We ran ωB97M-V//r2SCAN+rVV10 on the reaction Zn(CH3)* + F* → Zn vacancy + ZnF(CH3)(g) at a top Zn atom (originally bonded to 5 F) on ZnF2(110) surface (surface unit cell of 1.65 nm²) (remark: not checked against measurements) and found that its energy to desorb the etch product is 2.33 eV.
We ran r2SCAN on HSE06 geometries on a manganese-for-zinc substitution (MnZn) in ZnO (charge +2, spin 3/2, about Cs symmetry, nucleus: O with 1 Mn at 1.77 Å and 3 Zn at 2.13 to 2.15 Å, 1.77 Å from the atom with the most spin) (remark: in a test radical the isotropic part was over 25% off the all-electron value) and found that its isotropic hyperfine interaction with the oxygen-17 nucleus is -5.21 MHz and its ¹⁷O anisotropic hfi parameter (A∥ − a)/2 is 5.89 MHz.
We ran RPBE + defect scattering theory on the carbon interstitial (C_i) in Ni3Si (#221) (remark: not checked against measurements; may not be converged with the cell's size) and found that its dρ_0/dc (c → 0) is 42.0 μΩ cm per at.%.
We ran r2SCAN+rVV10 on In/1T-PtS2 monolayer with one upper-face S monovacancy (one In atom, no substrate) (adsorption geometry, approach from the underside) (remark: this method missed its lab check) and found that its h above the central plane of the sheet is -3.22 Å.
When an O atom (bonded to 3 In; 3.13 Å from the defect) at an O vacancy holding one H (charge +1; as H on metal; the missing O was bonded to 2 In and 2 Ga; nearest metals Ga at 2.0 Å, In at 2.1 Å, Ga at 2.3 Å, In at 2.7 Å and Ga at 3.3 Å) in amorphous indium gallium oxide with an atomic In:Ga ratio of 3:1 is calculated with DFT-r2SCAN (remark: such values missed their lab check; a learned potential made the glass), the ¹⁷O quadrupole coupling C_Q (eQV_zz/h) is -3.46 MHz and the EFG tensor asymmetry is 0.64.
We ran HSE06 + transition-state theory with r2SCAN prefactors on missing oxygen atom in amorphous In-Zn oxide with an In-to-Zn atomic ratio of 1:5 (N = 150 atoms, sample 1) (remark: a learned potential made the glass; not checked against measurements; corrected for the glass's own relaxation) and found that its log₁₀(D / cm² s⁻¹) in charge state +2 at 100 °C is -16.2, its log₁₀(D / cm² s⁻¹) in charge state +2 at 200 °C is -13.0, its log₁₀(D / cm² s⁻¹) in charge state +2 at 300 °C is -10.8 and its log₁₀(D / cm² s⁻¹) in charge state +2 at 400 °C is -9.2.
When the reaction CCHCH2CCCHCHC* → CHCHCCCH2CHC* + C* on Ir(111) is calculated with RPBE//rev-vdW-DF2, the forward barrier E_a,fwd, referenced to the adsorbed reactant is 1.80 eV.
When *BH3 + *Cl → *BH2 + *HCl on Rh(111) is calculated with harmonic transition-state theory on optB88-vdW//rev-vdW-DF2 (remark: the same calculation in rev-vdW-DF2 missed its lab check on barriers; probably too high; only an estimate, as no saddle converged), the log10 of the forward reaction rate per site in s⁻¹ at unit coverages and 200 °C is -0.2, the log10 of the forward reaction rate per site in s⁻¹ at unit coverages and 300 °C is 2.6, the log10 of the forward reaction rate per site in s⁻¹ at unit coverages and 400 °C is 4.6 and the log₁₀(k_−1/s⁻¹), reverse step, per site with θ = 1 for each reacting adsorbate, T = 300 °C is 11.3.
When AlCl3* → AlCl2* + Cl* on Al/Rh-terminated RhAl(110) is calculated with optB88-vdW//rev-vdW-DF2 (remark: the same calculation in rev-vdW-DF2 missed its lab check; it probably has a faster way to split), the forward barrier E_a,fwd, referenced to the adsorbed reactant is 0.02 eV and the apparent activation energy relative to the gas-phase reactant is -1.92 eV.
When scission of surface-bound CH2OH into surface-bound CH2 and OH on the Co/Si termination of CoSi(100) is calculated with RPBE//rev-vdW-DF2 (remark: not checked against measurements), the Δ_rE for separately adsorbed species is -0.97 eV.
We ran harmonic transition-state theory on RPBE//rev-vdW-DF2 on the elementary step AlH2F* + * → AlHF* + H* on Mo(110) and found that its log10 k_fwd (s⁻¹) at 200 °C is 12.6, its log10 k_fwd (s⁻¹) at 300 °C is 12.6, its log10 k_fwd (s⁻¹) at 400 °C is 12.7, its log₁₀(k_−1/s⁻¹), reverse step, per site with θ = 1 for each reacting adsorbate, T = 300 °C is 11.3 and its log10 γ at 300 °C, γ = reaction probability per gas-surface collision is 0.0.
When the transition-state structure for F diffusing into Al3Sc(111) (Al/Sc termination) (1.1 fluorine atoms nm⁻², on the path linking the energetically preferred shallow (≤ 2.15 Å) and deeper (2.15–4.3 Å) subsurface positions) is calculated with rev-vdW-DF2, the lower transverse-mode frequency of fluorine in the rigid-lattice approximation is 267 cm⁻¹ and the F vibrational frequency (higher of two transverse modes, frozen lattice) is 351 cm⁻¹.
When the aqueous cleavage of the Sn-N bond of Sn(OH)3-NHSn(OH)3 (a cluster model of the oxidised surface of a nitride of Sn) by H2O2 (keeping its O-O bond) (3 further explicit waters, etchant at 1 mol/L, a path on which the metal first binds the new group) is calculated with PBE0-D3(BJ)/SMD//B3LYP-D4 (remark: this method missed its lab check; includes the metal's uptake of water; the metal may hold too few waters; forms with a further bridge, which can be much lower, were left out), the G(reactant complex) − G(separated reactants) at 25 °C is -86.7 kJ/mol, the Gibbs energy of the first transition state relative to the separated reactants (Sn-O forms, Sn-O breaks and H transfer, 25 °C) is 18.0 kJ/mol, the relative Gibbs energy ΔG of the intermediate (bond uncleaved, incoming non-water group bound to the metal, 25 °C, separated reactants as zero) is -76.1 kJ/mol, the G(TS2) − G(separated reactants) for the Sn–N bond-breaking step at 25 °C is -20.4 kJ/mol and the free energy of the product complex with respect to the isolated reactants at 25 °C is -78.3 kJ/mol.
We ran HSE06 (relaxed in HSE06) on molecular O2 at an interstitial site in a-In2O3 (void-adjacent site where it sits as triplet O2 in charge state 0, one O not bonded to any metal, the other bonded to In at 2.62 Å) (remark: a learned potential made the glass; not checked against measurements, and a related check on crystals missed; one site in one model) and found that its effective electron correlation energy (U) is -0.46 eV.
When the reaction Si-CH3 + NH3 → Si-NH2 + CH4 of one molecule with one Si-CH3 bond in Si40C44H60 model of a-SiC:H at 42 at% H (at one 1.86 Å bond picked for a low product, with the attacked Si bonded to 4 C, and the leaving C to 3 H and 1 Si at angles of 107°, 113° and 114° to the bond) is calculated with r2SCAN on r2SCAN+rVV10 geometries (remark: the same calculation in r2SCAN+rVV10 missed its lab check on reaction energies; the glass is a bond-switching model), the overall reaction energy from the separated molecule and glass to the reacted glass and gaseous by-product (negative if exothermic) is -0.88 eV.
We ran DFT-PBEsol on planar-constrained hexagonal h-GaN doped with Ge on 18.8% of cation sites and charge-balanced by 6.25% cation vacancies (σ = 0, single SQS configuration, Ga36Ge9N48) (remark: not checked against measurements) and found that its energy difference from the wurtzite phase, E − E_wurtzite is 376.0 meV per formula unit.
When the polar dissociation of gaseous SiCl3(NSi2H6) under electron impact (negative ion: SiCl3⁻, positive ion: rearranged NSi2H6⁺) is calculated with B2GP-PLYP-D3(BJ)//ωB97X-D3(BJ) (remark: not checked against measurements), the E_th (thermochemical, 0 K) is 7.87 eV.
We ran ωB97M-V without VV10//ωB97X-D3(BJ) on gaseous C2F5CH2OH (name: 2,2,3,3,3-pentafluoro-1-propanol) and found that its total dipole moment is 1.85 D and its rotationally averaged electronic polarisability in the static limit is 7.09 Å³.
We ran r2SCAN + SOC + Boltzmann transport with a constant mean free path on TiAs2 (#58) (after r2SCAN structural relaxation, unit cell with c < a < b) (remark: the same calculation in r2SCAN missed its lab check; so anisotropic that a polycrystal's value can lie far from the mean) and found that its apparent carrier concentration from the magnitude of the mean Hall coefficient at 295 K is 0.361 ×10²² cm⁻³ and its μ_H(295 K) per nm of mean free path is 2.80 cm2/V·s.
When HfCl4 adsorbed on a full inhibitor layer of butylamine (bound by BuNH2 → C4H11N*; 1.7 per nm²) on amorphous Si3N4 with 4.3 NH2 and 4.3 NH per nm² (1.16 nm² cell) is calculated with transition-state theory on HSE06-D3(BJ)//r2SCAN+rVV10 (remark: not checked against measurements; one patch of a glass that a learned potential made; the slab has a lower form; with estimated vibrations), the molecular desorption activation energy from the local Arrhenius slope at 250 °C is 2.59 eV, the common logarithm of k_des in s⁻¹ for the molecularly adsorbed species leaving intact at 150 °C is -12.1, the common logarithm of k_des in s⁻¹ for the molecularly adsorbed species leaving intact at 250 °C is -6.2 and the common logarithm of k_des in s⁻¹ for the molecularly adsorbed species leaving intact at 350 °C is -2.2.
When the reaction EtCpH* → (EtCp)* + H* on Ni/Si-terminated NiSi(010) (axes b < a < c) (EtCpH: 1-ethylcyclopentadiene) is calculated with RPBE//rev-vdW-DF2 (remark: not checked against measurements), the Δ_rE for separately adsorbed species is 0.09 eV.
When La,Gd-codoped t-HfO2 (P42/nmc) with 6.25% La and 6.25% Gd on the cation sublattice and 3.12% of O sites vacant for charge compensation (σ = 0, single SQS configuration, Hf28La2Gd2O62) is calculated with DFT-HSE06 (remark: the same calculation in r2SCAN+rVV10 missed its lab check; the tetragonal cell is distorted, and is tetragonal only on average), the direction-averaged clamped-strain static permittivity is 39.8, the lowest principal clamped static permittivity ε^S is 24.2, the median principal value of the static relative permittivity tensor, constant strain is 40.8 and the largest principal low-frequency dielectric constant, clamped (fixed strain) is 54.3.
We ran DFT-HSE06 on a vacant O site with 2 neighboring Hf exchanged for 2 La near the boundary between an amorphous HfO2 film and the underlying amorphous InGaZnO4 (depth in a-HfO2 = 0.0 Å, relative to interface 1) (remark: one site in one model) and found that its total spin moment in charge state 0 is 0.00 μ_B.
When a Cr monomer on bare TiN(100) is calculated with transition-state theory on rev-vdW-DF2 with r2SCAN+rVV10's prefactor (remark: the same calculation in r2SCAN+rVV10 missed its lab check on barriers; the program warned about an electronic state), the hopping rate per path in the easiest direction at 25 °C is 22000 s⁻¹, the hopping rate per path in the easiest direction at 100 °C is 920000 s⁻¹, the hopping rate per path in the easiest direction at 250 °C is 6.6e+07 s⁻¹ and the hopping rate per path in the easiest direction at 400 °C is 7.1e+08 s⁻¹.